Computed values

DFT-PBEsol predicts that HfRe3VZr (P63mc, no. 186) (+3% biaxial strain parallel to (0001), zero out-of-plane strain) has a D(E) averaged from about 0.4 eV below to about 0.4 eV above E_F of 0.809 states/eV per atom, a strain-induced change in total energy of 54.02 meV atom⁻¹ and an avg. in-plane stress (+ = tension) of 16.02 GPa. DFT-PBEsol predicts that Nb2O10PTa (Pm, no. 6) has a heat of formation of -2.43 eV/atom. GFN1-xTB (tight binding) gives ordered Ge0.1Si0.9 (Cm, no. 8) (P = 3 GPa) (remark: doubtful) an effective mass of electrons of 0.35 m0. HSE06@PBE gives a sheet of WMoS4 (-1% biaxial strain in its plane) an E_vac − E_VBM of 5.96 eV. BLYP gives La3Sc (Imm2, no. 44) (remark: doubtful: the average over energy may be far from the value at the Fermi level itself, and can even change the other way) a D(E) averaged from about 0.2 eV below to about 0.2 eV above E_F of 1.889 states/eV per atom. DFT-PBEsol predicts that Ir2NiPtSi4 (Pm, no. 6) (under biaxial strain of -1% in the (100) plane) has a theoretical E_gap of 0.00 eV. MS2 predicts that a 2D sheet of Bi2Te3 (isotropic in-plane strain of -1%) has an E_vac − E_CBM of 4.24 eV. DFT-r2SCAN predicts that ordered HgS0.25Se0.5Te0.25 (P3m1, no. 156) has a heat of formation of -0.21 eV/atom.